Computed values

When TiVCr2N4 (space group Pmm2) (4.5 GPa) is calculated with DFT-r2SCAN, the length of lattice vector a is 2.949 Å, the cell parameter along the b axis is 4.181 Å, the lattice parameter c is 5.871 Å, the mass density is 5.938 g/cm^3 and the mean nearest-neighbour (NN) spacing is 2.068 Å.

We ran AM05 on AgCo4Ni3 (space group P3m1) (ε_biax = -2.25% in the (0001) plane) and found that its magnetization M is 1.02 Bohr magnetons per atom.